{"compound": "BaV3B4O12", "space_group": "No. 1", "method": "r²SCAN+U", "stiffness matrix element C24 [GPa]": -25.0, "stiffness matrix element C25 [GPa]": -9.4, "stiffness matrix element C26 [GPa]": -34.8, "stiffness matrix element C34 [GPa]": -37.6, "stiffness matrix element C35 [GPa]": -32.9, "stiffness matrix element C36 [GPa]": 8.4}
{"compound": "Ni2SrAsP", "space_group": "No. 107", "method": "r2SCAN", "Ni NQCC (absolute value) [MHz]": 5.90, "highest ν_NQR(Ni) [MHz]": 2.96, "electric field gradient V_zz at As [×10²¹ V/m²]": 5.41, "arsenic electric field gradient (EFG) asymmetry parameter": 0.00, "As NQCC (absolute value) [MHz]": 40.7, "highest ν_NQR(As) [MHz]": 20.4}
{"compound": "C3BiH9", "space_group": "No. 2", "method": "r²SCAN+rVV10 shifted to the HSE06 gap", "589 nm refractive index for polarization 26° off the c-axis": 1.85, "589 nm refractive index along an indicatrix axis inclined at 47° to a": 1.89, "real part of the refractive index at 589 nm with the electric field 26° off the b axis": 1.93}
{"compound": "GaV6Ti", "space_group": "No. 38", "method": "r2SCAN", "⟨q_Bader⟩(Ti) [e]": 0.87, "⟨q_Bader⟩(V) [e]": 0.05, "⟨q_Bader⟩(Ga) [e]": -1.16}
{"compound": "Fr2CoSiO4", "space_group": "Cmc21", "method": "r²SCAN+U", "Weiss temperature [K]": -12}
{"compound": "Sc3FeAl3Si2", "space_group": "P-62m", "method": "r2SCAN", "ω_p [eV]": 0.93, "rms electron group velocity at E_F [×10⁵ m/s]": 1.50, "figure of merit ρ_0λ [×10⁻¹⁶ Ω m²]": 99.9, "ħω_p,min [eV]": 0.83, "largest intraband plasma frequency [eV]": 1.11, "ρ × λ (best axis) [×10⁻¹⁶ Ω m²]": 69.0}
{"compound": "C18H14OS2", "space_group": "No. 2", "method": "r²SCAN+rVV10", "formation enthalpy [eV atom⁻¹]": -0.02}
{"compound": "Bi4AgRh3Sr2", "space_group": "No. 115", "method": "r²SCAN+rVV10", "DOS at E_F [per eV per atom]": 0.66}